Calculated properties

Crystal; Symmetry; Case; Theory; Result
Co₃NiP₄; Pm, no. 6; neutral missing phosphorus atom (VP) (next to 4 Co and 2 Ni), 32-atom host supercell; PBEsol; DOS near EF (about ±0.4 eV) 0.475 states/eV per atom
D019 WIr₃; -; -; PBEsol; DOS near EF (about ±0.4 eV) 0.563 states/eV per atom
InAl₃N₃P; P3m1, no. 156; -; r2SCAN+SOC; DOS near EF (about ±0.4 eV) 0.062 states/eV per atom
Pd₅Zn₆; C2/m, no. 12; nickel at the palladium position (NiPd) (site 3 of 3), sublattice concentration 1/15; PBEsol; DOS near EF (about ±0.4 eV) 0.318 states/eV per atom
YbMgSi; Pnma, no. 62; silver at the magnesium position (AgMg), sublattice concentration 1/8; r2SCAN; DOS near EF (about ±0.4 eV) 5.016 states/eV per atom
Mg2NiAu4; I4/mmm; Li substituting for Ni, 1 in 4; PBEsol; DOS near EF (about ±0.4 eV) 0.332 states/eV per atom
4Hc-TaSe₂; -; -; HSE06; DOS near EF (about ±0.4 eV) 0.547 states/eV per atom
Fe₂Ni₇; P-62m, no. 189; -; rev-vdW-DF2; "DOS near EF (about ±0.4 eV) 1.099 states/eV per atom; DOS spin polarization near EF -47.01 %; largest on-site spin moment 2.612 μ_B"